Simulation summary

vdW-DF-C09 predicts that Y₂In(11-20) (No. 194) (5.3 Å thick) has an electronic DOS in a window of about ±0.2 eV centered on the Fermi energy of 1.498 states/eV per atom.

DFT-PBEsol gives Zr₃CuPd₃Si₂ (No. 189) a density of 8.193 g/cm³, a mean nearest-neighbour (NN) spacing of 2.557 Å, a lattice parameter along the a axis of 6.627 Å, a c lattice constant of 3.797 Å, a Cu–neighbour distance averaged over the 9 closest atoms of 2.592 Å and a Pd–neighbour distance averaged over the 9 closest atoms of 2.771 Å.

DFT-PBEsol predicts that Co₂AgCu(0 1 0) (No. 8) (6.5 Å thick) has a net magnetization of 0.9 μB/atom.

DFT (LDA) predicts that BaFe₂S₄(1 0 0) (No. 87) (3.6 Å thick) (remark: doubtful) has a γ_surf of 0.5 J m-2.

PET-OMat-S (machine-learned potential) predicts that In₂GaAs₃(1 0 0) (No. 119) (4.2 Å thick) has a γ_surf of 0.4 J m-2.

HSE06@PBE predicts that GaAlAs2 (Pmn21) has a calculated Eg (direct) of 1.977 eV.

PET-OMat-S (machine-learned potential) predicts that a neutral In monovacancy (next to 2 N and 2 P) in In₃AlNP₃ (No. 38) (relative to the pure elements, supercell of 32 atoms) has a formation enthalpy of 4.3 eV.

DFT-PBEsol predicts that hcp Y(0001) (No. 194) (8.4 Å thick) has a calculated energy band gap of 0.0 eV. In the lab, bulk Y (α, P63/mmc) shows a band gap of 0 eV (a metal, no gap).